Simulation summary

IrSi (Pnma), one C atom captured by the Si monovacancy by r2SCAN+rVV10 on rescaled r2SCAN geometries (remark: not checked against measurements) => log10 of the vacancies per host atom needed to trap half of the C (100 °C) -27.7, log10 of the vacancies per host atom needed to trap half of the C (400 °C) -15.7, log10 of the vacancies per host atom needed to trap half of the C (800 °C) -10.1
reaction NbOBr2(g) + e⁻ → NbOBr⁺(g) + Br⁻(g) + e⁻ by PBE0-D3(BJ)//ωB97X-D3(BJ) (remark: not checked against measurements) => thermochemical threshold energy at 0 K 8.71 eV